DFT results

TaH [I-4m2] / r²SCAN / density ρ: 14.78 g cm⁻³ / cohesive energy E_c: 5.34 eV per atom / DOS at E_F: 0.195 per eV per atom [expt.: TaH (phase not stated): density 15.1 g/cm³ (298 K)]
monoclinic Tm-Cd-Zn compound Tm₂Cd₆Zn [No. 12] / r²SCAN / density ρ: 9.29 g cm⁻³ / energy relative to competing phases: 23 meV atom⁻¹ / DOS at E_F: 0.31 per eV per atom
monoclinic ordered Hg₀.₅Cd₀.₅P₂ [No. 7] / DD-RSH-CAM with spin-orbit coupling / calculated smallest vertical gap relative to the band gap E_g, both from DD-RSH-CAM: 0.30 eV
AgHg2AsCl2 [I-42d] / r2SCAN+D4 / E_f: -0.45 eV per atom
rhombohedral barium lead tin oxide (BaPbSn₂O₆) [No. 146] / HSE / E_f: -1.80 eV per atom
cubic barium indium niobate (Ba₂InNbO₆) [No. 225] / GGA-PBEsol / mean atomic volume: 14.1 Å^3/atom
cubic cesium lithium bismuth fluoride (Cs₂LiBiF₆) [No. 225] / HSE / E_f: -2.70 eV per atom
trigonal Pt₃SiH₃ [No. 164] / GGA-PBEsol / E_f: -0.15 eV per atom
rhombohedral Nb₆Zr₃Ge₂C₇ [No. 166] / r²SCAN / E_f: -0.75 eV per atom
cubic barium copper thallium phosphide (BaCu₇Tl₃P₁₆) [No. 218] / r²SCAN / density ρ: 5.73 g cm⁻³ / energy relative to competing phases: 13 meV atom⁻¹ / cohesive energy E_c: 3.56 eV per atom
defect chalcopyrite HgGa2Se4 [I-4] / r²SCAN / conduction-band density of states effective mass: 0.15 m0 / m*_e along the lightest axis: 0.13 m0 / m*_e along the heaviest axis: 0.21 m0 / interband spacing to the next-higher band at the electron band edge: 1.78 eV / DOS effective mass m_d* for holes: 1.59 m0 / effective hole mass m_h* along the direction of smallest mass: 0.82 m0
Pd3Si [R-3c] / GGA-PBEsol / density ρ: 10.27 g cm⁻³ / DOS at E_F: 0.11 per eV per atom [expt.: Pd3Si (Pnma): density 10.118 g/cm³ (X-ray)]
rhombohedral La-Yb-Th compound La₂YbTh₂ [No. 166] / r²SCAN / density ρ: 8.70 g cm⁻³ / cohesive energy E_c: 4.30 eV per atom / DOS at E_F: 1.559 per eV per atom
rhombohedral potassium scandium telluride (KScTe₂) [No. 166] / a calculation of effective masses (r2SCAN on HSE06's structure, without spin-orbit coupling) / effective hole mass m_h* along the direction of smallest mass: 0.31 m0 / m_h* along the heaviest direction: 3.17 m0 / DOS effective mass m_d* for holes: 0.99 m0 / vertical energy spacing from the valence band edge to the next band below: 0.00 eV / minimum energy spacing between the highest and second-highest valence bands near the band edge: 0.00 eV
Pb2TeO5 [C2/c] / r²SCAN / electron effective mass: 0.50 m0
trigonal dibismuth tritelluride (Bi₂Te₃) [No. 164] / r2SCAN with spin-orbit coupling / r2SCAN+SOC band gap: 0.06 eV